[r2SCAN] GaFeMnCr in I-4m2: site-averaged Cr spin moment (incl. induced contributions) = 3.32 μB, site-averaged Mn spin moment (incl. induced contributions) = 3.19 μB, site-averaged Fe spin moment (incl. induced contributions) = 2.3 μB
[r2SCAN] AuSc4GeC in Cmcm: formation energy from the elements = -0.8 eV atom⁻¹
[r2SCAN] AgAu3InGa in P21/m: silver 4d occupation number per atom = 9.8, Ag 4d-band center vs. E_F (occupied states) = -5.19 eV, gold 5d occupation number per atom = 9.7, Au 5d-band center vs. E_F (occupied states) = -4.83 eV, indium 5s occupation number per atom = 1.4, In 5s-band center vs. E_F (occupied states) = -5.82 eV
[r2SCAN] MgCuAl in Amm2: lightness (L*) = 89, CIELAB a* = 0.00, b* (CIELAB color) = 1, CIELAB chroma = 1
[r2SCAN] Sr4LaO(BO3)3 in Cm: calculated minimum direct energy gap = 4.62 eV
[HSE06] ScY5Sb6 in C2/m: calculated band gap with SOC = 0.00 eV
[r2SCAN] Fe8Nb3Hf in P3m1: formation energy from the elements = -0.1 eV atom⁻¹
[r²SCAN+U] double perovskite CrSr2SbO6 in C2/m: average volume per atom = 12 Å³ per atom
[r²SCAN+U] Ca3Mn2W2O12 in P1: electron m* (∥ c) = 0.42 m0, electron effective mass along [1−10] = 2.0 m0
[r²SCAN+U+rVV10] C10H14MnO12 in C2/c: electron effective mass along [101] = 2.9 m0
[r²SCAN+rVV10] ordered BaHf0.5Zr0.5S3 in Fm-3m: barium 5p occupation number per atom = 6.0, occupied Ba 5p band center relative to the valence band maximum = -12.84 eV, hafnium 5d occupation number per atom = 2.8, zirconium 4d occupation number per atom = 2.7, sulfur 3p occupation number per atom = 4.9, occupied S 3p band center relative to the valence band maximum = -2.37 eV
[r2SCAN] Al2CO (aluminum monoxycarbide) in P-4m2: C11 = 351 GPa, C12 = 71.6 GPa, C13 = 126 GPa, C33 = 179 GPa, C44 = 146 GPa, C66 = 97.1 GPa
[r²SCAN+rVV10] Ag3NbSe2S2 in Cmm2: bulk-to-shear modulus ratio = 2.36, speed of sound (longitudinal) = 2.91 km/s, sound velocity v_T (shear mode) = 1.51 km/s, Debye velocity = 1.69 km/s, Debye temperature (Θ_D) = 167 K, minimum lattice thermal conductivity κ_min = 0.36 W m⁻¹ K⁻¹
[r²SCAN+rVV10] Cd2(C4O4)(OH)2 in Pbca: energy above the convex hull = 245 meV per atom, cohesive energy (E_coh) = 4.86 eV atom⁻¹, mass density = 3.93 g/cm³
[r²SCAN+rVV10 shifted to the HSE06 gap] MnLa4Se7 in Cm: refractive index at 589 nm for light polarized nearly perpendicular to the ab plane = 2.87, refractive index at 589 nm for light polarized at 7° to a = 2.93, principal refractive index at 589 nm (4° from b) = 2.97
[r²SCAN shifted to the HSE06 gap] Ni4Ti3As4 in I-42m: real part of the refractive index at 589 nm with the electric field perpendicular to c = 5.51, n_c(589 nm) = 5.67